Computed values

Formula; Symmetry; Case; Method; Result
EuI3O9; P21/c, no. 14; -; CHGNet 0.3.0 (machine-learned potential); bulk modulus B0 25 GPa
InSbSeTe2; R-3m, no. 166; R-3m atomic arrangement with 0% mixed pairs; r2SCAN+D3(BJ); E_rel (reference: R-3m ordering, 33% unlike pairs) 7.546 meV atom⁻¹